Simulation summary

Formula, Space group, Case, Method, Remark, Result
hafnium adatom on zinc (0001), -, -, transition-state theory on PBEsol with r²SCAN+rVV10's prefactor, the same calculation in r2SCAN+rVV10 missed its lab check on barriers, rate per path of hopping in the easiest direction (25 °C) 0.052 s⁻¹; rate per path of hopping in the easiest direction (100 °C) 32 s⁻¹; rate per path of hopping in the easiest direction (250 °C) 47000 s⁻¹; rate per path of hopping in the easiest direction (400 °C) 2.7e+06 s⁻¹
the reaction cyclo[CH(SiCl2)CHCHCHCH]* → (Cp)* + SiCl2* on Si-terminated Mo5Si3(110), -, -, rev-vdW-DF2, not checked against measurements, reaction energy (each species adsorbed separately) 0.33 eV
hexagonal BN, -, "Mg-vacancy pair (MgB–VN), at the measured lattice, charge +1, spin 1/2, about Cs symmetry, nucleus: N with 3 B at 1.46 to 1.49 Å, 2.5 Å from the atom with the most spin, mean of 2 alike", DD-PBE0 on HSE06 geometries, -, isotropic ¹⁴N hyperfine coupling a 1.97 MHz; axial ¹⁴N hyperfine coupling b (A∥ = a + 2b) 0.48 MHz; quadrupole coupling eQVzz/h of ¹⁴N 0.77 MHz; net spin on the atom (in its Voronoi cell) 0.007 electrons
vitreous MgSiO3, -, "reaction Si-O + H2 → Si-H + H-O of one molecule with one Si-O bond, one site chosen for a low-lying TS, bond length 1.56 Å, attacked Si neighbors: 4 O, leaving O neighbors: 1 Si + 1 Mg, Si–O–Mg angle: 144°", rev-vdW-DF2 on r²SCAN+rVV10 geometries, "barely checked against measurements; a learned potential made the glass; probably about 0.2 eV too low, to judge by coupled cluster on molecules; the search is unsure in glasses with a metal; the attacked bond doesn't fully break", transition-state energy (relative to the free gas and the empty glass) 1.63 eV
hydroxylated (0001) surface of α-quartz SiO2 with 9.7 geminal Si-OH groups per nm², -, "etch step (*O)2SiF2 + ClF3(g) → (*O)SiF3 + *OClF2 (ClF3 breaking the Si-O back bond), simulation cell of 1.44 nm²", r²SCAN+rVV10, charges from the smooth valence density, total Bader charge of the atoms that came from the gas (with the products adsorbed) -0.65 e
C, Fd-3m, "Ge-C pair (Ge_C–C_i), charge -1, Cs symmetry, local vibrational mode: the 3rd highest of 5 found about its light atoms, mostly of atoms other than the defect's C", PBEsol at r²SCAN's lattice, "the defect has a further local mode, which wasn't calculated", harmonic wavenumber 1444 cm-1
bare Cu(110), -, "ordered monolayer of the thiol C8H18S (R-SH → RS* + ½ H2, R = octyl), 3.72 molecules per nm², 1 per cell", rev-vdW-DF2, this kind of calculation missed its lab check; without the metal adatoms that real thiolates bind; such tilts were far too large, tilt of the tails from the surface normal 50 degrees
amorphous Ga-Zn oxide (Ga:Zn = 1:2), -, "O atom (bonded to 4 Zn; 3.38 Å from the defect) at an O vacancy holding one H (charge -1; as H on metal; the missing O was bonded to 4 Zn; nearest metals Zn at 1.8 Å, Zn at 1.8 Å, Zn at 2.0 Å, Zn at 2.2 Å and Ga at 3.1 Å)", r2SCAN, "not checked against measurements; a learned potential made the glass; it may ionize in a larger cell; metals trap two of the electrons, and in HSE06 such forms are almost never as stable as charge +1; without the cell's charged background, about 0.2 eV higher per unit of positive charge; with the core hole its sign may differ", initial-state O 1s binding-energy shift (relative to its element's mean in the defect-free film) -0.31 eV; initial-state O 1s binding-energy shift (relative to the same atom without the defect) 0.07 eV
P21/c monoclinic phase of Hf0.5Zr0.5O2 with Ga dopants on 6.25% of cation sites and P co-dopants on 6.25%, -, "cell and ions relaxed to zero stress, single Hf14Zr14Ga2P2O64 SQS cell", LDA, not checked against measurements, mean optical permittivity 4.94
amorphous In-Ga-Zn oxide (In:Ga:Zn = 3:1:1), -, "O atom (bonded to 4 In; 3.92 Å from the defect) at an O vacancy holding two H (charge +2; as one H on metal and a hydroxyl; the missing O was bonded to 2 In and 1 Ga; nearest metals Ga at 1.7 Å, In at 2.3 Å, In at 2.9 Å, In at 3.3 Å and Zn at 3.4 Å)", r2SCAN, "not checked against measurements; a learned potential made the glass; includes a lasting rearrangement of the glass; without the cell's charged background, about 0.2 eV higher per unit of positive charge; with the core hole its sign may differ", initial-state O 1s binding-energy shift (relative to its element's mean in the defect-free film) 0.35 eV; initial-state O 1s binding-energy shift (relative to the same atom without the defect) 0.22 eV
gaseous Sc(NH2)(OiPr)2, -, name: amidodiisopropoxoscandium, binary-encounter-Bethe (BEB) theory on Hartree-Fock orbitals with an ωB97M-V threshold, not checked against measurements, total electron-impact ionization cross section at 70 eV 24.4 Å²; total electron-impact ionization cross section at 100 eV 24.2 Å²; total electron-impact ionization cross section at 200 eV 19.7 Å²; total electron-impact ionization cross section at 500 eV 11.8 Å²; total electron-impact ionization cross section at 1000 eV 7.20 Å²
reaction Ir(EtCp)(chd)* → Ir(cyclo[C(CHCH3)CHCHCHCH])(chd)* + H* on Ir(111) precovered with 5.6 CO per nm², -, "1.61 nm² cell, chd: 1,3-cyclohexadiene", r²SCAN+rVV10//rev-vdW-DF2, the same calculation in rev-vdW-DF2 missed its lab check on clean surfaces' barriers, "activation barrier from the adsorbed reactant 0.74 eV; energy of the transition state less that on the clean surface, both relative to the gas 0.28 eV"
Al2O3 on cation-terminated In0.5Ga0.5As(001), -, "Ga dangling bond (backed by two As and one O) with added F (charge 0; at the interface; nearest its centre are F at 0.9 Å, Ga at 0.9 Å and O at 2.4 Å) in a stack", PBEsol on HSE06 geometries, atoms' shifts narrowly missed their lab check; one small model of the interface; the alloy is an ordered stand-in, "initial-state Ga 2p binding-energy shift caused by the defect (one atom 0.9 Å from the defect's centre) 0.14 eV; initial-state O 1s binding-energy shift caused by the defect (one atom 2.4 Å from the defect's centre) 0.10 eV; initial-state O 1s binding-energy shift caused by the defect (one atom 2.6 Å from the defect's centre) -0.23 eV; initial-state Al 2p binding-energy shift caused by the defect (one atom 2.7 Å from the defect's centre) -0.03 eV; initial-state As 3d binding-energy shift caused by the defect (one atom 2.8 Å from the defect's centre, the lower in value of 2 sorts there) 0.07 eV; initial-state As 3d binding-energy shift caused by the defect (one atom 2.8 Å from the defect's centre, the higher in value of 2 sorts there) 0.17 eV"
"layered hexagonal GaN co-doped with 8.33 cat% Ca and 8.33 cat% Si, held flat", -, "-2% biaxial strain relative to the wurtzite phase's (0001) plane, one Ga40Ca4Si4N48 SQS cell", LDA, not checked against measurements, energy relative to the wurtzite film 623.8 meV per formula unit
"clean (010)-oriented NiSi surface (Pnma convention, b shorter than a and c)", -, "N atom (bonded to 2 C and Zr, and to Si of the surface; one of 2 alike) of intact adsorbed ZrCp(NMe2)3, 0.44 nm⁻² coverage", r²SCAN ΔSCF on r²SCAN+rVV10 geometries, "not checked against measurements; the thin slab distorts; the surface is metastable, as it has a lower form; partly dissociated, with a bond stretched by over 18%", "core-level N 1s binding-energy shift (relative to N bonded to 2 C and Zr in gaseous ZrCp(NMe2)3, a mean over 3 such atoms, after adding the adsorbate-free surface's work function) 0.86 eV; initial-state part of the N 1s shift (relative to N bonded to 2 C and Zr in gaseous ZrCp(NMe2)3, a mean over 3 such atoms, after adding the adsorbate-free surface's work function) 2.85 eV; final-state (screening) part of the N 1s shift (relative to N bonded to 2 C and Zr in gaseous ZrCp(NMe2)3, a mean over 3 such atoms, after adding the adsorbate-free surface's work function) -1.99 eV"
Ru2Al3, I4/mmm, "Li migration by the vacancy mechanism, on Al's site, paired with a vacancy of Al", r2SCAN, -, Bader charge of Li (at the transition state) 0.83 e; magnetic moment of Li (at the transition state) 0 μB; relaxation volume (at the transition state) -8.0 Å³; shortest Li-Ru distance (at the transition state) 2.50 Å; shortest Li-Al distance (at the transition state) 2.52 Å
monoclinic ZrO2, -, "Si substitutional on Zr (SiZr), neutral, Si relaxed off-center", r2SCAN, -, on-site force constant of Si (softest direction) 25.9 eV/Å²; on-site force constant of Si (intermediate direction) 37.3 eV/Å²; on-site force constant of Si (stiffest direction) 40.2 eV/Å²
interstitial H in non-crystalline In2O3, -, "structure 6, 180 atoms per cell, E_F = E_C, μ = ½E(H2)", r2SCAN, "a learned potential made the glass; the activation energy is too high, to judge by measurements", lowest formation energy plus long-range migration barrier (charge +1) -0.46 eV
aqueous cleavage of the Si-H bond of SiH3-H by F⁻ with NH4⁺, -, "1 M pre-complexed etchant, +3 explicit H2O, associative route", r²SCAN-D4/SMD//B3LYP-D4, this method missed its lab check, "Gibbs energy of the reactant complex relative to the separated reactants (25 °C) 25.3 kJ/mol; Gibbs energy of the first transition state relative to the separated reactants (Si-F forms, 25 °C) 63.7 kJ/mol; Gibbs energy of the intermediate relative to the separated reactants (adduct, 25 °C) 51.7 kJ/mol; Gibbs energy of the second transition state relative to the separated reactants (Si-H breaks and H transfer, 25 °C) 75.0 kJ/mol; Gibbs energy of the product complex relative to the separated reactants (25 °C) -27.4 kJ/mol"
β-Si3N4(0001) surface terminated with 6.0 NH2 and 6.0 NH per nm², -, "band of the antisymmetric N-H stretch of weakly hydrogen-bonded NH2 bonded to Hf and Si (the higher in wavenumber of 2 such; one mode per cell) at the reacting site after the step N-H* + N-HfCl3* → (N)2HfCl2* + HCl (earlier: HfCl4 binds at N-H and loses Cl as HCl), in-plane cell area of 1.5 nm²", r²SCAN+rVV10, the product may have lower forms, mean length of the stretching bonds 1.013 Å; Cartesian force constant between the bond's two atoms (along the bond) 41.1 eV/Å²
Si-O bond breaking by F⁻ in the water-solvated Si(OSiH3)(CH3)2-OSiH3 cluster model of a low-dielectric-constant organosilicate, -, "associative attack at 1 molar etchant, with 3 more water molecules included explicitly", r²SCAN-D4/SMD//B3LYP-D4, this method missed its lab check, "Gibbs energy barrier at 25 °C (largest rise from the reactants or any minimum reached first) 78.7 kJ/mol; log10 of the Eyring rate per bond in s⁻¹ (25 °C, 1 mol/L of etchant) -1.0"
vitreous LaAlO3, -, "one N2 molecule, bottleneck geometry for a single cell: centre to nearest atom of the empty glass 1.47 Å, shortest guest–glass separation N···O 2.46 Å", r²SCAN+rVV10, "not checked against measurements; a learned potential made the glass; bonds of the glass change; the gas only turns or shifts at the saddle; one of the path's saddles is unconfirmed, so the barrier may be too low; a lower path may be missing", "barrier to permeation (highest point of the easiest path through the glass, relative to the free gas) 2.87 eV; barrier to diffusion (highest point of the easiest path through the glass, relative to the lowest site) 2.29 eV; zero-point correction to the barrier to permeation 0.05 eV"
SiC, P63mc, "chlorine on the carbon sublattice at the C core of a basal 90° Shockley partial, 4H polytype, Burgers vector 1/3⟨1-100⟩, line along ⟨11-20⟩, glide plane (0001), core structure: glide set, with the single-period reconstruction, one defect per 12.3 Å of line", r2SCAN, "this method missed its lab check in Si; the clean core has a lower form, which was corrected for", "binding energy to the dislocation (positive if they attract, Fermi level at mid-gap, charge +1 at the core and +3 in the bulk) 3.25 eV; binding energy to the dislocation (positive if they attract, charge +2) 3.00 eV; binding energy to the dislocation (positive if they attract, charge +1) 3.82 eV; binding energy to the dislocation (positive if they attract, charge -1) 5.14 eV"
F on O's site in amorphous InGaZnO4 of low density (5.53 g/cm³), -, "at an O site originally bonded to Ga at 1.81 Å, Ga at 1.90 Å, In at 2.14 Å", HSE06 (relaxed in HSE06), a learned potential made the glass; not checked against measurements; one site in one model, "Fermi level, counted upwards from the conduction band minimum, at which the ion takes two electrons and parts into a neutral O vacancy and a distant ion (charge +1) 0.26 eV"